GaCuBeTe₃ (space group Cm)
functional: DFT (PBEsol)
hole mass (harmonic mean over directions): 0.218 m_e
shear modulus (Hill average): 30.31 GPa
Young's modulus (Hill average): 77.32 GPa
Poisson's ratio (Hill average): 0.275
longitudinal speed of sound in a polycrystal: 4.107 km/s

Co2AsPO8 (space group P-1)
functional: vdW-DF3-opt1
remark: doubtful
hole mass (harmonic mean over directions): 4.228 m_e

WLi₃O₃F₃ (space group R3)
functional: DFT (PBEsol)
hole mass (harmonic mean over directions): 3.494 m_e
shear modulus (Hill average): 34.70 GPa
Young's modulus (Hill average): 88.11 GPa
elastic constant C11: 118.9 GPa
elastic constant C12: 40.92 GPa

Zn₄MgS₅ (space group I4̄m2)
functional: SCAN
hole mass (harmonic mean over directions): 0.489 m_e

NaAgTe (space group P4/nmm)
functional: DFT (PBEsol)
hole mass (harmonic mean over directions): 0.153 m_e
shear modulus (Hill average): 12.94 GPa
Young's modulus (Hill average): 34.34 GPa
elastic constant C11: 64.61 GPa
elastic constant C12: 10.90 GPa

In₄SiO₈ (space group C2/m)
functional: DFT (r2SCAN)
remark: doubtful: two programs disagree under PBEsol
hole mass (harmonic mean over directions): 7.035 m_e

MgAs2O6 (space group C2/m)
functional: PBEsol+U
hole mass (harmonic mean over directions): 3.032 m_e

Mg2In2O5 (space group R3m)
functional: rev-vdW-DF2
remark: doubtful
hole mass (harmonic mean over directions): 2.481 m_e